Simulation summary

[r2SCAN+rVV10//rev-vdW-DF2] N(CH₃)₂(ads) on Mo(110), 1.12 nm² of surface per periodic cell: adsorbate formation energy, averaged over all adsorbates at 0.9/nm², with respect to CH₄(g), NH₃(g) and H₂(g) = 0.66 eV, adsorbate formation energy, averaged over all adsorbates at 1.8/nm², with respect to CH₄(g), NH₃(g) and H₂(g) = 0.67 eV, adsorbate formation energy, averaged over all adsorbates at 2.7/nm², with respect to CH₄(g), NH₃(g) and H₂(g) = 0.70 eV, adsorbate formation energy, averaged over all adsorbates at 3.6/nm², with respect to CH₄(g), NH₃(g) and H₂(g) = 0.70 eV, adsorbate formation energy, averaged over all adsorbates at 4.5/nm², with respect to CH₄(g), NH₃(g) and H₂(g) = 0.91 eV, adsorbate formation energy, averaged over all adsorbates at 5.3/nm², with respect to CH₄(g), NH₃(g) and H₂(g) = 1.04 eV
[r2SCAN+rVV10//rev-vdW-DF2] N(CH₃)₂(ads) on W(110), 1.14 nm² of surface per periodic cell (remark: a forced packing, past saturation): adsorbate formation energy, averaged over all adsorbates at 6.1/nm², with respect to CH₄(g), NH₃(g) and H₂(g) = 1.40 eV, adsorbate formation energy, averaged over all adsorbates at 7.0/nm², with respect to CH₄(g), NH₃(g) and H₂(g) = 2.04 eV
[rev-vdW-DF2] N(CH₃)₂-covered Al-terminated Al₃Ta(110), 1.4 nm² of surface per periodic cell (remark: not checked against measurements; a forced packing, past saturation): adsorbate formation energy, averaged over all adsorbates at 6.5/nm², with respect to CH₄(g), NH₃(g) and H₂(g) = 1.64 eV
[optB88-vdW//rev-vdW-DF2] an adlayer of atomic Rh on Al/Rh-terminated RhAl(110), 1.01 nm² cell (remark: not checked against measurements; lies above a mixture of thinner and denser layers in rev-vdW-DF2): mean energy of formation per adsorbate from Rh(s) at 4.0 per nm² = 0.77 eV, mean energy of formation per adsorbate from Rh(s) at 5.9 per nm² = 0.73 eV, mean energy of formation per adsorbate from Rh(s) at 7.9 per nm² = 0.58 eV, mean energy of formation per adsorbate from Rh(s) at 9.9 per nm² = 0.49 eV, mean energy of formation per adsorbate from Rh(s) at 11.9 per nm² = 0.40 eV, mean energy of formation per adsorbate from Rh(s) at 13.8 per nm² = 0.31 eV
[rev-vdW-DF2] CN(ads) on Ru(101̄5), 1.35 nm² of surface per periodic cell (remark: the surface itself rearranges): adsorbate formation energy, averaged over all adsorbates at 11.8/nm², with respect to CH₄(g), NH₃(g) and H₂(g) = 2.19 eV, adsorbate formation energy, averaged over all adsorbates at 14.8/nm², with respect to CH₄(g), NH₃(g) and H₂(g) = 2.55 eV, adsorbate formation energy, averaged over all adsorbates at 15.5/nm², with respect to CH₄(g), NH₃(g) and H₂(g) = 2.62 eV
[optB88-vdW//rev-vdW-DF2] overlayer of OH species on the NiSi(010) slab terminated by both Ni and Si atoms (bulk axes b < a < c), 1.16 nm² of surface per periodic cell (remark: not checked against measurements; the surface itself rearranges; lies above a mixture of thinner and denser layers in rev-vdW-DF2): integral formation energy per adsorbate at 9.5 nm⁻², H₂O(g)/H₂(g) references = -1.13 eV
[RPBE//rev-vdW-DF2] adlayer of IrCp on Ir(211), 1.09 nm² of surface per periodic cell (remark: not checked against measurements; at best metastable in rev-vdW-DF2; a forced packing, past saturation): average formation energy per adsorbate at a coverage of 4.6 nm⁻², relative to bulk Ir and gas-phase CH₄ and H₂ = 6.92 eV
[rev-vdW-DF2] an adlayer of CN on Si-terminated NiSi2(111), 1.15 nm² cell (remark: not checked against measurements; the surface itself rearranges; lies above a mixture of thinner and denser layers in rev-vdW-DF2; may be far too high, as forms that rebuild the surface were set aside): adsorbate formation energy, averaged over all adsorbates at 11.3/nm², with respect to CH₄(g), NH₃(g) and H₂(g) = 2.97 eV, adsorbate formation energy, averaged over all adsorbates at 14.8/nm², with respect to CH₄(g), NH₃(g) and H₂(g) = 3.02 eV